DFT results

[PET-OMat-S (machine-learned potential)] IrCo₂Ni₂Al₅ (#160): bulk modulus B = 170 GPa
[PET-MAD-S 1.6 (machine-learned potential)] NaCaScF₆ (#143): bulk modulus B = 90 GPa
[MACE-MPA-0 (machine-learned potential)] PtCoSn (#12): bulk modulus B = 163 GPa
[HSE06] MgNbCu₂ (#225): bulk modulus B = 126 GPa
[PET-OMat-S (machine-learned potential)] ZrMo₃V₂N₆ (#156): bulk modulus B = 303 GPa
[r2SCAN+D3(BJ)] O (C2/c) (remark: doubtful: it relaxed to a cell whose proportions differ from the given one's by over 8%): bulk modulus B = 6 GPa [observed: O2 (solid): bulk modulus = 3.6 GPa (7 K)]
[HSE06] CaCd₂SSe₂ (#44): bulk modulus B = 47 GPa
[MACE-MPA-0 (machine-learned potential)] V₄Fe₇RhSi₄ (#215): bulk modulus B = 298 GPa
[GFN1-xTB (tight binding)] Sn₄CGe₃ (#156): bulk modulus B = 70 GPa
[r2SCAN] TiCu₃Al (#63): bulk modulus B = 151 GPa
[SevenNet-0 (machine-learned potential)] Ag9Cu3Sn4 (Pm): bulk modulus B = 80 GPa
[PBEsol] cubic KTaO₃: bulk modulus B = 204 GPa [observed: bulk modulus = 235 GPa (cubic perovskite, adiabatic)]